Calculated properties

r2SCAN+rVV10//rev-vdW-DF2 predicts that the reaction Ru(CH3)Cp(CO)2(g) + chd(g) → Ru(s) + C6H6(g) + CpH(g) + 2 CO(g) + CH4(g) (chd: 1,3-cyclohexadiene) (remark: this method missed its lab check, putting depositions too far uphill) has a reaction energy from total electronic energies of 0.97 eV, a reaction free energy at 200 °C with each gas at 1 bar of -1.19 eV, a reaction free energy at 300 °C with each gas at 1 bar of -1.60 eV and a reaction free energy at 400 °C with each gas at 1 bar of -2.00 eV.